Calculated properties

crystal  space group  system  method  remark  formation energy [eV]
Ga3NP2  Imm2  neutral Ga vacancy (next to 1 N), 30-atom cell, from the pure elements  HSE06  doubtful: it includes the strain energy of another functional's geometry  4.7